Calculated properties

## SrVF6 (P-1), (1-10) surface, ending in F over F and F
r²SCAN+U results
surface energy: 0.21 J/m2

## GeS₇Sb₄(101) slab (No. 11), terminated by half a layer of S over half a layer of S and SbS
r²SCAN+rVV10 results
surface energy: 0.26 J/m2